Formula, Space group, Case, measured, Functional, Calculated lowest direct bandgap [eV]
cubic ZnTe, -, +2.4% uniaxial strain along [110], unstrained ZnTe (F-43m): band gap = 2.26 eV (bulk), RS-DDH, 1.909
ScAgS2, P3m1, -, -, B3PW91, 3.399
ordered Sc0.25In0.5Ga0.25N, Pmm2, -, -, DSH, 1.693
ordered Si0.5Ge0.5, R-3m, "+3% biaxial strain in the (11-20) plane, other dimensions held", -, HLE16, 0.432